Calculated properties

According to HSE06 hybrid DFT, chlorine interstitial (Cl_i) in amorphous InGaZnO4 (three-coordinate chloride site when q = -1, r(Zn–Cl) = 2.42 Å, r(In–Cl) = 2.95 and 2.96 Å, E_C − E_F = 0, ½Cl2 reference state) (remark: a learned potential made the glass; not checked against measurements; one site in one model) has an E_form, charge state -1 of -0.18 eV.
At the r2SCAN+rVV10//rev-vdW-DF2 level, CH2CC on Ru(0001) (remark: the same calculation in rev-vdW-DF2 missed its lab check) shows a formation energy w.r.t. CH4(g) + H2(g) of 3.26 eV.
According to RPBE//rev-vdW-DF2, the O adatom on acetylacetonate-covered Rh(111) (1.3 ligands nm⁻²) (1.57 nm² cell, acac: acetylacetonate) (remark: the same calculation in rev-vdW-DF2 missed its lab check on clean surfaces) has a formation energy w.r.t. H2O(g) + H2(g) of 0.64 eV.
According to rev-vdW-DF2, AlH3I on Mo(110) (remark: this method missed its lab check; some starts fell apart, so it may be short-lived) has a formation energy w.r.t. Al(s) + HI(g) + H2(g) of -3.72 eV.